Computed values

DD-RSH-CAM predicts that Sr substituting for Si (SrSi) in α-quartz SiO2 (remark: this charge state isn't settled) has a shortest Sr–O separation, defect charge 0 of 2.25 angstrom, an off-center displacement of Sr (charge state 0) of 1.54 angstrom, a shortest Sr–O separation, defect charge -1 of 2.18 angstrom, an off-center displacement of Sr (charge state -1) of 1.40 angstrom, a shortest Sr–O separation, defect charge -2 of 2.23 angstrom and an off-center displacement of Sr (charge state -2) of 0.36 angstrom.
DD-RSH-CAM gives Sr on Ta's site in B-Ta2O5 (C2/c) a shortest Sr–O separation, defect charge +3 of 2.29 angstrom, an off-center displacement of Sr (charge state +3) of 0.40 angstrom, a shortest Sr–O separation, defect charge +1 of 2.26 angstrom, an off-center displacement of Sr (charge state +1) of 0.38 angstrom, a shortest Sr–O separation, defect charge -1 of 2.29 angstrom and an off-center displacement of Sr (charge state -1) of 0.44 angstrom.